Computed values

Task: estimate the DFT-PBEsol result for α-aluminum.
Answer: elastic constant C44 38.78 GPa
Experimentally, Al (Fm-3m) has a C44 of 28.21 GPa (single crystal, 293 K, adiabatic).

Task: estimate the DFT-r2SCAN result for an isolated sheet of TaWMoS6 (under an in-plane biaxial strain of +2.4%).
Answer: density of states within about 0.2 eV of the Fermi level 0.228 states/eV per atom, energy relative to the unstrained cell 18.36 meV/atom and mean in-plane stress, positive in tension 3.827 N/m